Simulation summary

RPBE//r2SCAN+rVV10 gives the etch step *RhBr2 + *Br → RhBr3(g) (the Rh is an adatom, and takes Br from the terrace) on Rh(111) + 4.0 Br nm⁻² (terrace) (0.99 nm² supercell) (remark: not checked against measurements; its electronic state is in doubt; r2SCAN+rVV10's magnetism here may be an artefact) a ΔE$_{reaction}$ (product adsorbed, most stable form found) of -0.18 eV.

optB88-vdW//rev-vdW-DF2 predicts that *MoF$_{3}$ → *MoF$_{2}$ + *F over Mo(321) (remark: this method puts whole depositions too far uphill) has a ΔE$_{r}$ (each adsorbed species calculated separately) of -0.69 eV.

RPBE//rev-vdW-DF2 predicts that the reaction TiBr* + H* → Ti* + HBr* on Si-terminated C49-TiSi2(021) (axes a < c < b) (remark: this method puts whole depositions too far uphill) has a ΔE$_{r}$ (each adsorbed species calculated separately) of 2.26 eV.

rev-vdW-DF2 gives H$_{2}$O* + F* -> HF* + OH* on Co (0001) (remark: not checked against measurements) a ΔE$_{r}$ (each adsorbed species calculated separately) of 0.21 eV.

RPBE//rev-vdW-DF2 predicts that *BNB → *BN + *B over Ir(111) (remark: not checked against measurements) has a ΔE$_{r}$ (each adsorbed species calculated separately) of 1.03 eV.

RPBE//rev-vdW-DF2 gives *CHCCHCHCHCHO → *CHCCHCCHCHO + *H over Ru(0001) (remark: not checked against measurements) a ΔE$_{r}$ (each adsorbed species calculated separately) of -0.25 eV.

optB88-vdW//r2SCAN+rVV10 predicts that the reaction O-H* + Ru(tmm)(CO)3 → O-Ru(CO)3(tmm·H)* (Ru(tmm)(CO)3 = tricarbonyl(trimethylenemethane)ruthenium) at a full inhibitor layer of (dimethylamino)trimethylsilane (bound by SiMe3(NMe2) + H* → SiC3H9* + C2H7N; 2.8 per nm²) on amorphous SiO2 with 4.1 OH per nm² (1.45 nm² cell) (remark: not checked against measurements; one patch of a glass that a learned potential made; the slab has a lower form) has an energy of the adsorbed products relative to the separated reactants of 1.40 eV.

r2SCAN+rVV10//rev-vdW-DF2 gives the reaction CF2* → CF* + F* on W(110) (remark: not checked against measurements) a ΔE$_{r}$ (each adsorbed species calculated separately) of -2.58 eV.

r2SCAN+rVV10 gives the reaction O-H* + MoCl5 → O-MoCl4* + HCl at a full inhibitor layer of (dimethylamino)trimethylsilane (bound by SiMe3(NMe2) + H* → SiC3H9* + C2H7N; 2.5 per nm²), less one molecule per cell, on a-HfO$_{2}$ with a surface OH coverage of 6.7 per nm² (surface cell area 1.19 nm²) (remark: not checked against measurements; one patch of a glass that a learned potential made) a ΔE, separated reactants → separated products of -1.51 eV.

optB88-vdW//r2SCAN+rVV10 predicts that the reaction SiHCl3 → SiHCl2* + Cl* on a-Al$_{2}$O$_{3}$ with a surface OH coverage of 7.2 per nm² (surface cell area 1.11 nm²) (remark: not checked against measurements; a product has no bond to the surface, and might desorb; one patch of a glass that a learned potential made; other bonds change too; the slab has a lower form) has an energy of the adsorbed products relative to the separated reactants of -1.06 eV.

rev-vdW-DF2 gives SiH$_{2}$I$_{2}$* -> SiHI$_{2}$* + H* on IrSi(011) with Si termination, in the b < a < c setting (remark: not checked against measurements) a ΔE$_{r}$ (each adsorbed species calculated separately) of -1.74 eV.

RPBE//rev-vdW-DF2 gives the reaction Al(CH3CH(CH2)CH3)2(dmap)* → Al(CH3CH(CH2)CH3)2* + dmap* on Al/Ni-terminated NiAl(110) (dmap: 1-dimethylamino-2-propoxide) (remark: this method puts whole depositions too far uphill) a ΔE$_{r}$ (each adsorbed species calculated separately) of 0.35 eV.

rev-vdW-DF2 gives the reaction Rh(CH2CHCH)* → Rh* + CH2CHCH* on Si-terminated MnP-type RhSi(011) (axes b < a < c) (remark: this method puts whole depositions too far uphill) a ΔE$_{r}$ (each adsorbed species calculated separately) of 0.28 eV.

rev-vdW-DF2 gives the elementary step AlH$_{3}$Br* + * → AlH$_{3}$* + Br* on Al$_{3}$Ta(110) with Al termination (remark: this method puts whole depositions too far uphill) a ΔE$_{r}$ (each adsorbed species calculated separately) of -0.08 eV.

r2SCAN+rVV10 gives the reaction ethanedithiol → C2H5S2* + H* (by S-H scission, with the H going to the surface's N; ethanedithiol = 1,2-ethanedithiol) on TiN (100), bare (surface cell area 1.16 nm²) (remark: not checked against measurements) an energy of the adsorbed products relative to the separated reactants of -1.53 eV.

r2SCAN+rVV10//rev-vdW-DF2 gives the reaction BH3* → BH2* + H* on Cu(111) (remark: not checked against measurements) a ΔE$_{r}$ (each adsorbed species calculated separately) of 0.44 eV.

ωB97M-V//r2SCAN+rVV10 gives the reaction O-GaMe2* + O3 → O-GaMe(OOOMe)* (oxidant's insertion; following O-H* + GaMe3 → O-GaMe2* + CH4; the grafted Ga is bonded to one O and one OH of the surface) on hydroxyl-terminated β-Ga$_{2}$O$_{3}$(010), 5.8 terminal OH and 5.8 bridging OH per nm² (1.37 nm² supercell) (remark: not checked against measurements) a reaction energy with the separated reactants as the zero of energy, to the product of -3.77 eV.

PBE0-D3(BJ) on r2SCAN+rVV10 geometries gives the reaction Al-N + HF → Al-F + H-N of one molecule with one Al-N bond in amorphous AlN (at one 1.9 Å bond picked as typical, with the attacked Al bonded to 4 N, and the leaving N to 4 Al at angles of 112°, 116° and 121° to the bond) (remark: the same calculation in r2SCAN+rVV10 missed its lab check on reaction energies; a learned potential made the glass; other bonds change too; the search is unsure in glasses with a metal; the molecule falls apart with no barrier; the attacked bond doesn't fully break) a ΔE$_{rxn}$ (vs. free molecule + empty glass, negative = favourable) of 0.31 eV.

r2SCAN+rVV10//rev-vdW-DF2 predicts that Al(N(CH$_{3}$)$_{2}$)2(MeC(NMe)2)* dissociation to Al(N(CH$_{3}$)$_{2}$)(MeC(NMe)2)* + N(CH$_{3}$)$_{2}$* on Al/Rh-terminated RhAl(110) (Me-amd: N,N'-dimethylacetamidinate) (remark: this method puts whole depositions too far uphill) has a ΔE$_{r}$ (each adsorbed species calculated separately) of -0.26 eV.

optB88-vdW//rev-vdW-DF2 gives the reaction Mo(NH)Cl4* → Mo(NH)Cl3* + Cl* on Mo/N-terminated β-Mo2N(001) (remark: this method puts whole depositions too far uphill; the program warned about an electronic state) a ΔE$_{r}$ (each adsorbed species calculated separately) of -0.73 eV.

rev-vdW-DF2//r2SCAN+rVV10 predicts that the reaction [C4H12NSi]* + Ru(tmm)(CO)3 → [C4H12NSi]Ru(tmm)(CO)2* + CO (Ru(tmm)(CO)3 = tricarbonyl(trimethylenemethane)ruthenium) at a full inhibitor layer of bis(dimethylamino)dimethylsilane (bound by SiMe2(NMe2)2 + H* → SiC4H12N* + C2H7N; 1.9 per nm²), less one molecule per cell, on model ruthenium native oxide, disordered RuO$_{2}$ on Ru(0001), OH density 3.8 per nm² (surface cell area 1.57 nm²) (remark: not checked against measurements; its electronic state is in doubt; one patch of a glass that a learned potential made) has an energy of the adsorbed products relative to the separated reactants of 0.89 eV.

optB88-vdW//rev-vdW-DF2 gives I loss from SiI$_{3}$N(CH$_{3}$)$_{2}$* to give SiI$_{2}$N(CH$_{3}$)$_{2}$* and I* on the Si-terminated (210) facet of TiSi (axis convention b < c < a) (remark: not checked against measurements) a ΔE$_{r}$ (each adsorbed species calculated separately) of -1.69 eV.

rev-vdW-DF2//r2SCAN+rVV10 predicts that the reaction CH3* → CH2* + H* (decomposition of an adsorbed fragment; the group's H moves to a surface Si atom that is two bonds from its site) at two neighbouring atoms of a step's edge (Si-CH3 and bare Si) on H-covered 4H-SiC(000-1) with bilayer steps, apart from the reacting sites (2.62 nm² supercell) (remark: not checked against measurements) has an E$_{rxn}$ of 0.58 eV.

rev-vdW-DF2//r2SCAN+rVV10 predicts that the reaction N-SiH2(NEt2)* + H → N-SiH(NEt2)* + H2 (hydrogen abstraction by a radical; following N-H* + SiH2(NEt2)2 → N-SiH2(NEt2)* + HNEt2; the grafted Si is bonded to one NH of the surface) on β-phase Si$_{3}$N$_{4}$(0001) at coverages of 6.0 NH$_{2}$ nm⁻² and 6.0 NH nm⁻² (cell area 1.50 nm²) (remark: not checked against measurements) has an E(separated products) − E(separated reactants) of -0.83 eV, a ΔE (separated reactants → adsorbed products, before desorption) of -0.91 eV and a ΔE for desorption of the volatile product of 0.07 eV.